Simulation summary

| Crystal | Symmetry | Case | Functional | Result |
|---|---|---|---|---|
| Mg2PCl | P-6m2 | (11-20) surface, 11.2 Å film | DFT (r2SCAN) | ⟨d_NN⟩ 2.535 angstrom; geometric slab thickness excluding atomic radii 9.348 angstrom; minimum interatomic distance 2.440 angstrom |
| ordered Zr0.5Ti0.5Si2 (010) surface | Amm2 | film thickness 7.2 Å | DFT (PBEsol) | ⟨d_NN⟩ 2.493 angstrom; geometric slab thickness excluding atomic radii 5.936 angstrom; minimum interatomic distance 2.380 angstrom |
| MoTiC2 (11-20) surface | R-3m | film thickness 6.1 Å | DFT (r2SCAN) | ⟨d_NN⟩ 2.050 angstrom; geometric slab thickness excluding atomic radii 4.601 angstrom; minimum interatomic distance 1.992 angstrom |
| ScYAs2 (110) surface | P4/mmm | film thickness 5.6 Å | DFT (PBEsol) | ⟨d_NN⟩ 2.731 angstrom; geometric slab thickness excluding atomic radii 3.085 angstrom; minimum interatomic distance 2.658 angstrom |
| Al4ZnPt | - | (100)-oriented film, thickness of about 9 Å, with substitution of the outermost Al by Tl | DFT (LDA) | ⟨d_NN⟩ 2.554 angstrom; distance between the outermost atomic planes 9.012 angstrom; substituent–host nearest-neighbor distance in the film 2.776 angstrom |
| Cu2AgPt (110) surface | Pmm2 | film thickness 4.4 Å | DFT (r2SCAN) | ⟨d_NN⟩ 2.591 angstrom; geometric slab thickness excluding atomic radii 2.520 angstrom; minimum interatomic distance 2.545 angstrom |
| MoSi2-type ZnTi2 (001) surface | - | film thickness 21.4 Å | DFT (PBEsol) | ⟨d_NN⟩ 2.719 angstrom; geometric slab thickness excluding atomic radii 19.45 angstrom; minimum interatomic distance 2.675 angstrom |
| ordered GaTe0.5Se0.5 | R3m | two-dimensional crystal, 1 ML | PBE+D3(BJ) | ⟨d_NN⟩ 2.514 angstrom; distance between the outermost atomic planes 4.909 angstrom; unit-cell parameter a 3.930 angstrom |
| TiNiGa | P-62m | (10-10) surface, 11.6 Å film | DFT (PBEsol) | ⟨d_NN⟩ 2.449 angstrom; geometric slab thickness excluding atomic radii 10.08 angstrom; minimum interatomic distance 2.403 angstrom |
| ordered In0.5Ga0.5Se | P3m1 | two-dimensional crystal, 1 ML | PBE+D3(BJ) | ⟨d_NN⟩ 2.574 angstrom; distance between the outermost atomic planes 5.132 angstrom; unit-cell parameter a 3.892 angstrom |
| Ag3Pt (111) surface | Pm-3m | film thickness 4.6 Å | DFT (PBEsol) | ⟨d_NN⟩ 2.759 angstrom; geometric slab thickness excluding atomic radii 2.424 angstrom; minimum interatomic distance 2.759 angstrom |
| In2GaTe2Se | P3m1 | (11-20) surface, 4.2 Å film | DFT (PBEsol) | ⟨d_NN⟩ 2.730 angstrom; geometric slab thickness excluding atomic radii 2.834 angstrom; minimum interatomic distance 2.481 angstrom |
| niccolite (nickel arsenide) | - | (11-20)-oriented surface, film thickness 7.2 Å | DFT (PBEsol) | ⟨d_NN⟩ 2.327 angstrom; geometric slab thickness excluding atomic radii 5.506 angstrom; minimum interatomic distance 2.285 angstrom |
| Al2BN3 | - | two-dimensional crystal | DFT (PBEsol) | ⟨d_NN⟩ 1.579 angstrom; distance between the outermost atomic planes 0.000 angstrom; unit-cell parameter a 5.054 angstrom; mean interatomic distance between boron and its 3 nearest neighbouring atoms 1.466 angstrom; mean interatomic distance between aluminum and its 3 nearest neighbouring atoms 1.804 angstrom |
| Cu2Rh (001) surface | I4/mmm | film thickness 21.8 Å | DFT (PBE) | ⟨d_NN⟩ 2.583 angstrom; geometric slab thickness excluding atomic radii 19.91 angstrom; minimum interatomic distance 2.551 angstrom |
| NiPtSi2 (100) surface | Pmn2_1 | film thickness 7.0 Å | DFT (PBE) | ⟨d_NN⟩ 2.322 angstrom; geometric slab thickness excluding atomic radii 5.288 angstrom; minimum interatomic distance 2.247 angstrom |
| Pd2Co3 | - | (001)-oriented film, ≈8-Å-thick layer, film plane {210} in the underlying cubic frame, outermost Pd exchanged for Ni | DFT (PBEsol) | ⟨d_NN⟩ 2.358 angstrom; distance between the outermost atomic planes 6.693 angstrom; substituent–host nearest-neighbor distance in the film 2.288 angstrom |
| HfVS4 | P2/m | sheet, 2 layers | PBE+D3(BJ) | ⟨d_NN⟩ 2.414 angstrom; distance between the outermost atomic planes 8.614 angstrom; average interlayer spacing 5.622 angstrom |
| Pb2RbAsBr2 (11-20) surface | P-6m2 | film thickness 6.4 Å | DFT (r2SCAN) | ⟨d_NN⟩ 3.036 angstrom; geometric slab thickness excluding atomic radii 5.045 angstrom; minimum interatomic distance 2.761 angstrom |
| hcp Ru | P63/mmc | (0001) surface, 8.6 Å film | DFT (PBE) | ⟨d_NN⟩ 2.604 angstrom; geometric slab thickness excluding atomic radii 6.312 angstrom; minimum interatomic distance 2.604 angstrom |
| Fe4Ni | - | (001) film, about 7 Å thick, with Mn for the outermost Fe | DFT (PBE) | ⟨d_NN⟩ 2.512 angstrom; distance between the outermost atomic planes 5.986 angstrom; substituent–host nearest-neighbor distance in the film 2.563 angstrom |
| W2ReS6 | Cm | sheet, 1 layer | PBE+D3(BJ) | ⟨d_NN⟩ 2.407 angstrom; distance between the outermost atomic planes 3.227 angstrom; unit-cell parameter a 3.151 angstrom; lattice constant b 16.20 angstrom |
| ordered Zr0.25Ti0.75O2 (010) surface | Cmmm | film thickness 9.8 Å | DFT (LDA) | ⟨d_NN⟩ 1.893 angstrom; geometric slab thickness excluding atomic radii 8.926 angstrom; minimum interatomic distance 1.816 angstrom |
| NiCoMn2 (110) surface | P4/mmm | film thickness 4.0 Å | DFT (PBEsol) | ⟨d_NN⟩ 2.383 angstrom; geometric slab thickness excluding atomic radii 2.112 angstrom; minimum interatomic distance 2.377 angstrom |